Simulation summary

When the gas-phase dissociative ionization e⁻ + GeH3(SMe) → GeH2(SMe) + H⁺ + 2 e⁻ is calculated with ωB97M-V//ωB97X-D3(BJ) (remark: not checked against measurements), the thermochemical threshold energy at 0 K is 16.85 eV.

We ran r2SCAN-D4//ωB97X-D3(BJ) on the gas-phase electron-impact dissociative ionization e + InHBr2 → InHBr⁺ + Br + 2e (remark: not checked against measurements) and found that its thermochemical threshold energy at 0 K is 10.74 eV.

When dissociative electron attachment to gas-phase TiCl2(OH)2 yielding TiCl(OH)2⁻ + Cl is calculated with CCSD(T)//ωB97X-D3(BJ) (remark: not checked against measurements; some of this molecule's thresholds have a large triples correction; a ground state's spin is unsure), the thermochemical threshold energy at 0 K is 3.54 eV.

When the gas-phase dissociative ionization e⁻ + ZrCpMe2 → ZrMe2⁺ + Cp + 2 e⁻ is calculated with ωB97M-V//ωB97X-D3(BJ) (remark: not checked against measurements), the thermochemical threshold energy at 0 K is 10.74 eV.

We ran CCSD(T)//ωB97X-D3(BJ) on gas-phase formation of the bare Ni⁺ ion via e⁻ + Ni(OAc) → Ni⁺ + OAc + 2e⁻ (remark: not checked against measurements) and found that its thermochemical threshold energy at 0 K is 11.87 eV.

We ran r2SCAN-D4//ωB97X-D3(BJ) on the electron-induced dipolar dissociation of gaseous W(NH2)3 into W(NH2)2⁺ and NH2⁻ (remark: not checked against measurements) and found that its thermochemical threshold energy at 0 K is 9.88 eV.

When the gas-phase dissociative ionization e⁻ + ZrF3(NH2) → ZrF3⁺ + NH2 + 2 e⁻ is calculated with PBE0-D3(BJ)//ωB97X-D3(BJ) (remark: not checked against measurements), the thermochemical threshold energy at 0 K is 12.17 eV.

When the gas-phase dissociative electron attachment e⁻ + ZnH(NEt2) → Zn(NEt2)⁻ + H is calculated with CCSD(T)//ωB97X-D3(BJ) (remark: not checked against measurements), the thermochemical threshold energy at 0 K is 2.19 eV.

When dissociative electron attachment to gas-phase WO2Br2 yielding WOBr2⁻ + O is calculated with CCSD(T)//ωB97X-D3(BJ) (remark: not checked against measurements; some of this molecule's thresholds have a large triples correction), the thermochemical threshold energy at 0 K is 4.97 eV.

When the gas-phase dissociative ionization e⁻ + Mo(allyl)(CO) → Mo(CO)⁺ + allyl + 2 e⁻ is calculated with B2GP-PLYP-D3(BJ)//ωB97X-D3(BJ) (remark: not checked against measurements; a ground state's spin is unsure; spin-contaminated), the thermochemical threshold energy at 0 K is 9.58 eV.

We ran PBE0-D3(BJ)//ωB97X-D3(BJ) on ion-pair production in the gas phase (e + RuH2(CO)4 → RuH(CO)4⁺ + H⁻ + e) (remark: not checked against measurements) and found that its thermochemical threshold energy at 0 K is 9.36 eV.

When dissociative electron attachment to gas-phase BF2(OH) yielding BF(OH)⁻ + F is calculated with r2SCAN-D4//ωB97X-D3(BJ) (remark: not checked against measurements), the thermochemical threshold energy at 0 K is 6.54 eV.

We ran ωB97M-V//ωB97X-D3(BJ) on the fragmentation of gaseous ZrF2(OH) into ZrF2 and OH⁻ upon electron capture (remark: not checked against measurements; a ground state's spin is unsure) and found that its thermochemical threshold energy at 0 K is 4.05 eV.

We ran ωB97M-V//ωB97X-D3(BJ) on the gas-phase dissociative ionization e⁻ + Ta(NtBu)H3 → TaH3⁺ + NtBu + 2 e⁻ (remark: not checked against measurements) and found that its thermochemical threshold energy at 0 K is 14.25 eV.

We ran PBE0-D3(BJ)//ωB97X-D3(BJ) on the gas-phase dissociative electron attachment e⁻ + SnMe3F → SnMe3⁻ + F (remark: not checked against measurements) and found that its thermochemical threshold energy at 0 K is 3.71 eV.

We ran PBE0-D3(BJ)//ωB97X-D3(BJ) on the gas-phase dissociative electron attachment e⁻ + VCl3(SMe) → VCl2(SMe)⁻ + Cl (remark: not checked against measurements) and found that its thermochemical threshold energy at 0 K is 0.86 eV.

When electron-impact ion-pair formation from gas-phase AlCl3(CO) producing AlCl3⁻ and CO⁺ is calculated with PBE0-D3(BJ)//ωB97X-D3(BJ) (remark: not checked against measurements), the thermochemical threshold energy at 0 K is 13.09 eV.

We ran r2SCAN-D4//ωB97X-D3(BJ) on the gas-phase dissociative electron attachment e⁻ + PhCF3 → Ph + CF3⁻ (parent molecule: trifluoromethylbenzene) (remark: not checked against measurements) and found that its thermochemical threshold energy at 0 K is 2.85 eV.

We ran r2SCAN-D4//ωB97X-D3(BJ) on the gas-phase dissociative ionization e⁻ + Rh(Me-amd)2 → Rh(Me-amd)⁺ + Me-amd + 2 e⁻ (Me-amd: N,N'-dimethylacetamidinato) (remark: not checked against measurements) and found that its thermochemical threshold energy at 0 K is 10.16 eV.

We ran PBE0-D3(BJ)//ωB97X-D3(BJ) on ion-pair production in the gas phase (e + NbOCl → NbCl⁺ + O⁻ + e) (remark: not checked against measurements) and found that its thermochemical threshold energy at 0 K is 13.18 eV.

When the gas-phase dissociative ionization e⁻ + InMe2(NH3) → InMe(NH3) + CH3⁺ + 2 e⁻ is calculated with CCSD(T)//ωB97X-D3(BJ) (remark: not checked against measurements), the thermochemical threshold energy at 0 K is 11.04 eV.

We ran B2GP-PLYP-D3(BJ)//ωB97X-D3(BJ) on the gas-phase dissociative ionization e⁻ + AlCl2(OEt) → AlCl(OEt)⁺ + Cl + 2 e⁻ (remark: not checked against measurements) and found that its thermochemical threshold energy at 0 K is 12.20 eV.

We ran CCSD(T)//ωB97X-D3(BJ) on the WBr4 + O⁻ channel of DEA to gaseous WOBr4 (remark: not checked against measurements; some of this molecule's thresholds have a large triples correction) and found that its thermochemical threshold energy at 0 K is 4.58 eV.

We ran B2GP-PLYP-D3(BJ)//ωB97X-D3(BJ) on the gas-phase ion-pair formation e⁻ + COI2 → CI2⁺ + O⁻ + e⁻ (remark: not checked against measurements) and found that its thermochemical threshold energy at 0 K is 13.98 eV.

We ran B2GP-PLYP-D3(BJ)//ωB97X-D3(BJ) on the electron-induced dipolar dissociation of gaseous Ta(SH)4 into Ta(SH)3⁺ and SH⁻ (remark: not checked against measurements) and found that its thermochemical threshold energy at 0 K is 8.60 eV.

We ran CCSD(T)//ωB97X-D3(BJ) on the gas-phase ion-pair formation e⁻ + GaEt2Cl → GaEtCl⁻ + C2H5⁺ + e⁻ (remark: not checked against measurements) and found that its thermochemical threshold energy at 0 K is 9.20 eV.

When the gas-phase ion-pair formation e⁻ + Se(NHMe)2 → Se(NHMe)⁻ + NHMe⁺ (rearranged) + e⁻ is calculated with ωB97M-V//ωB97X-D3(BJ) (remark: not checked against measurements), the thermochemical threshold energy at 0 K is 6.69 eV.

When the gas-phase electron-impact dissociative ionization GeF4(OH2) + e⁻ → H2O⁺ + GeF4 + 2e⁻ is calculated with r2SCAN-D4//ωB97X-D3(BJ) (remark: not checked against measurements), the thermochemical threshold energy at 0 K is 12.71 eV.

When the gas-phase electron-impact dissociative ionization e + GeH2Br2 → GeH2Br⁺ + Br + 2e is calculated with ωB97M-V//ωB97X-D3(BJ) (remark: not checked against measurements), the thermochemical threshold energy at 0 K is 11.18 eV.

We ran CCSD(T)//ωB97X-D3(BJ) on the gas-phase dissociative ionization e⁻ + GaMe2Br → GaMeBr⁺ + CH3 + 2 e⁻ (remark: not checked against measurements) and found that its thermochemical threshold energy at 0 K is 10.08 eV.

We ran B2GP-PLYP-D3(BJ)//ωB97X-D3(BJ) on the gas-phase dissociative ionization e⁻ + Sr(allyl)2 → Sr(allyl)⁺ + allyl + 2 e⁻ (remark: not checked against measurements) and found that its thermochemical threshold energy at 0 K is 7.41 eV.

We ran PBE0-D3(BJ)//ωB97X-D3(BJ) on the gas-phase dissociative electron attachment e⁻ + IrCp(CO)(CNMe) → Ir(CO)(CNMe) + Cp⁻ (CNMe: methyl isocyanide) (remark: not checked against measurements) and found that its thermochemical threshold energy at 0 K is 2.12 eV.